Computed values

an adlayer of atomic O on Al-terminated D023-ZrAl3(110), 1.47 nm² cell by rev-vdW-DF2 (remark: not checked against measurements; lies above a mixture of thinner and denser layers in rev-vdW-DF2) → average formation energy per adsorbate at a coverage of 4.1 nm⁻², relative to gas-phase O₂ -4.33 eV, average formation energy per adsorbate at a coverage of 6.1 nm⁻², relative to gas-phase O₂ -4.32 eV
acetylacetonate (acac) adlayer on Rh(100), 1.82 nm² cell, acac: acetylacetonate by r2SCAN+rVV10//rev-vdW-DF2 (remark: not checked against measurements) → adlayer formation energy per adsorbate at 0.6 nm⁻², from CH₄(g), H₂O(g) and H₂(g) 4.00 eV, adlayer formation energy per adsorbate at 1.1 nm⁻², from CH₄(g), H₂O(g) and H₂(g) 3.91 eV, adlayer formation energy per adsorbate at 1.7 nm⁻², from CH₄(g), H₂O(g) and H₂(g) 3.91 eV, adlayer formation energy per adsorbate at 2.2 nm⁻², from CH₄(g), H₂O(g) and H₂(g) 3.96 eV, adlayer formation energy per adsorbate at 2.8 nm⁻², from CH₄(g), H₂O(g) and H₂(g) 4.32 eV, adlayer formation energy per adsorbate at 3.3 nm⁻², from CH₄(g), H₂O(g) and H₂(g) 4.57 eV